Calculated properties

r2SCAN ΔSCF on r2SCAN+rVV10 geometries gives a C atom (in C3H8Si; bonded to 3 H and Si; one of 2 alike) of the adsorbed product of the step O-SiMe3* + H → O-SiMe2(CH2)* + H2 (earlier: SiMe3(NMe2) binds at O-H and loses NMe2 as HNMe2) on hydroxylated α-cristobalite SiO$_2$(101) (single silanols, 4.9 OH/nm²) (coverage 0.61 per nm²) (remark: not checked against measurements; the product may have lower forms) a shift in carbon 1s binding energy from its value for C bonded to 3 H and one Si in N,N-dimethyltrimethylsilylamine vapour of 0.03 eV, a C 1s core-electron binding-energy shift excluding final-state relaxation, relative to C coordinated by 3 H and Si in gas-phase SiMe₃(NMe₂) of 0.58 eV and a ΔBE_FS(C 1s) (final-state term, vs C bonded to 3 H and Si in gas-phase Me3SiNMe2) of -0.55 eV. RPBE ΔSCF on r2SCAN+rVV10 geometries predicts that a C atom (bonded to 3 H and Hf, and to Ru of the surface) of intact adsorbed HfCp2Me2 on Ru(0001) surface with a 1/4 ML p(2×2) oxygen adlayer in hcp hollow sites (coverage 0.99 per nm²) (remark: not checked against measurements; at best metastable, as a reacted form is lower) has a core-level C 1s binding-energy shift (relative to C bonded to 3 H and Hf in gaseous HfCp2Me2, after adding the adsorbate-free surface's work function) of 0.65 eV. r2SCAN ΔSCF on r2SCAN+rVV10 geometries gives a C atom (bonded to H and 2 C) of intact adsorbed acetylacetone (enol) on OH-terminated m-HfO$_2$($\bar{1}$11) (terminal OH: 2.3 nm⁻², bridging OH: 2.3 nm⁻²) (coverage 0.76 per nm²) (remark: not checked against measurements; at best metastable, as a reacted form is lower; a bond of the surface opens) a ΔE$_B$(C 1s) relative to gas-phase acacH (C bonded to H and 2 C) of -1.33 eV, an initial-state part of the C 1s shift (relative to C bonded to H and 2 C in gaseous Hacac) of 0.11 eV and a final-state (screening) part of the C 1s shift (relative to C bonded to H and 2 C in gaseous Hacac) of -1.44 eV.